{"compound": "MoSiC2", "space_group": "P63mc", "method": "PET-OMat-S (machine-learned potential)", "volume [Å³/atom]": 12}